Simulation summary

PET-OMat-S (machine-learned potential) run on low quartz (SiO2), selenium-on-silicon substitution (Se_{Si}), 1 in 9 finished: ΔE_sub = 7.9 eV
DFT-HSE06 run on Ge1 Si5 in Pmn21, nitrogen-on-germanium substitution (N_{Ge}), 1 in 4 finished: ΔE_sub = 1.7 eV
r²SCAN+SOC run on Ag1 Mo7 in C2/m, gold-on-silver substitution (Au_{Ag}), 1 in 4 (remark: doubtful: it includes the strain energy of another functional's geometry) finished: ΔE_sub = -0.9 eV
r²SCAN+D3(BJ)-ATM run on Al2 Pd1 in Fm-3m, zirconium-on-aluminum substitution (Zr_{Al}), 1 in 16 finished: ΔE_sub = 0.7 eV